Simulation summary

* gaseous C2H4, name: ethylene: ωB97M-V//ωB97X-D3(BJ) VIE 10.53 eV, IE_ad 10.23 eV
* gaseous CHFBr, name: bromofluoromethyl radical: PBE0-D3(BJ)//ωB97X-D3(BJ) (remark: not checked against measurements) VIE 9.13 eV, VEA 0.10 eV, AEA 1.17 eV, vertical detachment energy of the anion 2.40 eV
* gaseous SiMe3(dmae), name: (2-dimethylaminoethoxy)trimethylsilane: B2GP-PLYP-D3(BJ)//ωB97X-D3(BJ) (remark: not checked against measurements) VIE 8.37 eV, IE_ad 7.34 eV
* gaseous Co(EtCp)2, name: bis(ethylcyclopentadienyl)cobalt: r²SCAN-D4//ωB97X-D3(BJ) (remark: the double hybrid and the other functionals disagree) VIE 5.19 eV, IE_ad 4.96 eV
* gaseous SnMe3(SiMe3), name: trimethyl(trimethylsilyl)tin: PBE0-D3(BJ)//ωB97X-D3(BJ) (remark: not checked against measurements) VIE 8.20 eV, IE_ad 7.41 eV
* gaseous Sn(OEt), name: ethoxotin: CCSD(T)//ωB97X-D3(BJ) (remark: not checked against measurements) VIE 6.67 eV, IE_ad 6.35 eV, VEA 0.82 eV, AEA 0.98 eV, vertical detachment energy of the anion 1.07 eV
* gaseous LaMe3, name: trimethyllanthanum: r²SCAN-D4//ωB97X-D3(BJ) (remark: not checked against measurements) VIE 7.61 eV, IE_ad 7.09 eV, VEA 0.66 eV, AEA 0.70 eV, vertical detachment energy of the anion 0.76 eV
* gaseous B(vinyl)Cl2, name: dichloro(vinyl)borane: B2GP-PLYP-D3(BJ)//ωB97X-D3(BJ) (remark: not checked against measurements) VIE 10.77 eV, IE_ad 10.19 eV, VEA 0.28 eV, AEA 0.62 eV, vertical detachment energy of the anion 0.80 eV